First-principles data

Formula & System & Theory & Remark & Quadrupole coupling C_Q of ⁶⁷Zn [MHz] \\
\hline
a-InGaZnO₄ (low density, 4.75 g/cc) & Zn atom (bonded to 4 O at 1.91 to 2.11 Å), defect-free quenched configuration #7 & HSE06 on r²SCAN geometries & such values missed their lab check; a learned potential made the glass & 21.6 \\